compound; method; theoretical absorption onset energy minus bandgap [eV]; absorption threshold for vertical transitions at α = 10 μm⁻¹ [eV]; coefficient of direct absorption for 589 nm light [per μm]; theoretical maximum power conversion efficiency of a 0.5 μm thick solar cell from direct absorption [%]
double perovskite La₂NiRuO₆; r2SCAN+U shifted to the HSE06 gap; 0.21; 2.00; 25; 14.0